Calculated properties

compound & system & theory & remark & transition level above valence band (+4/+3) [eV] & transition level below conduction band (+4/+3) [eV] & transition level above valence band (+3/+2) [eV] & transition level below conduction band (+3/+2) [eV] & transition level above valence band (+2/+1) [eV] & transition level below conduction band (+2/+1) [eV] \\
\hline
a-ZrO$_{2}$ & Ti$_{\mathrm{i}}$ center, averaged over sites & DFT-HSE06 & this method failed its lab check; a learned potential made the glass & 2.77 & 2.44 & 3.82 & 1.39 & 4.32 & 0.89 \\